DFT results

Task: estimate the DFT-HSE06 result for the Y_i⁰ defect in Y6RuI10 (yttrium ruthenium iodide) in P-1 (cell size N_atoms = 34).
Answer: calculated widest gap near the Fermi level 0.377 eV and calculated gap between filled and empty levels 0.000 eV

Q: What does DD-RSH-CAM give for a neutral O vacancy (site 3 of 3) in Ba2Ta2O7 in C2/m (33-atom cell) (remark: doubtful)?
A: The calculated widest gap near the Fermi level is 4.006 eV.

Q: What does MGGAC give for the Pb_Sn defect in SnSe5 (tin selenide) in C2/m (1/6 substitution)?
A: The calculated widest gap near the Fermi level is 0.543 eV and the calculated gap between filled and empty levels is 0.543 eV.

Q: What does DFT-r2SCAN give for the Na_Si defect in quartz (SiO2) in P3_221 (with 16.7% sodium) (remark: doubtful: the cell's symmetry or starting geometry may have kept it from a lower structure)?
A: The calculated widest gap near the Fermi level is 4.219 eV and the calculated gap between filled and empty levels is 0.000 eV.
In experiments on undoped SiO2 (quartz, P3121), the band gap is 9.0 eV (approximate).

Q: What does r²SCAN+rVV10 give for ordered In0.625Al0.375Sb in Pm?
A: The calculated widest gap near the Fermi level is 0.724 eV and the calculated gap between filled and empty levels is 0.724 eV.

Task: estimate the DFT (LDA) result for Pb substituting for In (next to 4 As) in In2Al5P2As5 in Cm (1 in 6).
Answer: calculated widest gap near the Fermi level 0.635 eV and calculated gap between filled and empty levels 0.000 eV

Task: estimate the DFT-PBEsol result for Hg2Cd5S6Se in Imm2.
Answer: calculated widest gap near the Fermi level 0.251 eV and calculated gap between filled and empty levels 0.251 eV

Task: estimate the HISS result for the H_i⁰ defect in Fr2ZnTe2 (francium zinc telluride) in C2/c (cell size N_atoms = 30).
Answer: calculated widest gap near the Fermi level 1.776 eV, calculated gap between filled and empty levels 1.776 eV, net spin moment of the cell 1 μB and largest spin moment on one atom 0.816 μB